Simulation summary

Within HSE06 hybrid DFT, a Pt-on-Au substitution in LaAuS2 (R-3m) (site fraction 1/7) (remark: doubtful) is found to have a computed largest energy gap near the Fermi level of 1.551 eV. CaY4Rh5 (P4/mmm) was studied in DFT-LDA (remark: doubtful: it includes the strain energy of another functional's geometry), where its formation enthalpy equals -0.71 eV/atom. A neutral Cu vacancy in Zr4CuC2N (R-3m) (supercell size: 32 atoms) was studied in r2SCAN meta-GGA, where its DOS near EF (about ±0.4 eV) equals 0.491 states/eV per atom. Within DFT (PBEsol), BaPd2Sb2(100) surface (P4/nmm) (4.7-Å-thick slab) is found to have a DOS near EF (about ±0.2 eV) of 0.585 states/eV per atom. Y2RuCo(110) surface (Fm-3m) (9.4-Å-thick slab) was studied in HSE06 hybrid DFT (remark: doubtful: it includes the strain energy of another functional's geometry), where its surface energy γ equals 0.75 J/m^2. Ni2PtF8(001) surface (C2/m) (8.3-Å-thick slab) was studied in DFT (PBEsol) (remark: not the ground state), where its net magnetic moment μ equals 0.36 μB/atom. A neutral O vacancy (6-fold site) in Sr2RuZnO6 (I4/m) (40-atom cell, from the pure elements) was studied in r2SCAN meta-GGA, where its energy of formation equals 1.25 eV. Within OFR2, Ti9VSi6 (P312) is found to have a DOS near EF (about ±0.4 eV) of 0.674 states/eV per atom. A C-on-N substitution in Ti3ZnN (Cmcm) (site fraction 1/6) was studied in PET-MAD-S 1.6 (machine-learned potential), where its substitutional energy equals 2.03 eV. Within HSE06 hybrid DFT, Mn5Co6Si(001) surface (Immm) (17.8-Å-thick slab) (remark: doubtful) is found to have a work function of 4.13 eV. Within r2SCAN meta-GGA, V3Mo3B4 (C2) is found to have a DOS near EF (about ±0.4 eV) of 0.421 states/eV per atom. A neutral Sn vacancy in Rb2CdSn (Cmcm) (supercell size: 32 atoms) was studied in r2SCAN+D3(BJ) (remark: doubtful: the moment doesn't fit the electron count, so bands are partly filled on this k-mesh), where its computed largest energy gap near the Fermi level equals 0.233 eV and its computed HOMO-LUMO energy gap ΔEHL equals 0.000 eV. Within DFT (PBEsol), a P-on-Se substitution (site 2 of 2) in Pb6SSe2Te3 (P3m1) (site fraction 1/8) (remark: doubtful) is found to have a substitutional energy of 1.53 eV. Within r2SCAN meta-GGA, a neutral In-on-Au antisite (next to 4 Ag and 4 In) in Au3Ag2In4 (P3m1) (supercell size: 36 atoms) is found to have an average displacement of first-nearest-neighbor atoms away from the defect site of 0.096 Å and a largest displacement of a host atom of 0.190 Å. Within r2SCAN+rVV10, ZrSnS4 (P21/m) is found to have a computed minimum vertical band gap of 1.724 eV. Within HSE06 hybrid DFT, a neutral Ge vacancy (7-fold site) in Na5GaGe2 (P21/m) (32-atom host supercell, chemical potentials taken from the elemental phases) (remark: doubtful: it includes the strain energy of another functional's geometry) is found to have an energy of formation of 1.49 eV.